DFT results

r2SCAN meta-GGA run on low-density non-crystalline InGaZnO₄ (mass density 4.75 g/cm³), In atom (with a share of the trapped electrons; neighbours O at 2.01, 2.19 and 2.31 Å; nearest metal In at 2.72 Å; 2.7 Å from the defect) at interstitial H (charge -1; as a hydroxyl; nearest metals Zn at 2.6 Å, Zn at 2.6 Å, In at 2.7 Å, Ga at 2.8 Å and Ga at 3.1 Å) (remark: a learned potential made the glass; metals trap two of the electrons, and in HSE06 such forms are almost never as stable as charge +1) finished: s-electron gain inside the atomic sphere vs. the same atom with no defect = 0.15